Cu$_3$Zn$_5$ (Cmmm) / DFT (r2SCAN) / states at the Fermi level 0.21 per eV per atom
Pd5CuP (P4/mmm) / DFT (r2SCAN) / states at the Fermi level 0.42 per eV per atom
Ti4VPd (C2/m) / DFT (r2SCAN) / states at the Fermi level 0.64 per eV per atom
CuMn$_2$Pd$_6$ (P4$_2$/mnm) / DFT (r2SCAN) / states at the Fermi level 0.32 per eV per atom